Computed values

When AlC2Ta3 MAX phase is calculated with r²SCAN+rVV10, the work of adhesion to Ni(111) by r2SCAN+rVV10 is 5.62 J/m².
We ran r²SCAN+rVV10 on Ti4Ta2C5 in C2/m and found that its work of adhesion to Ni(111) by r2SCAN+rVV10 is 3.46 J/m².
When Ba4O3 in R-3m is calculated with r²SCAN+rVV10, the work of adhesion to Ni(111) by r2SCAN+rVV10 is 2.64 J/m².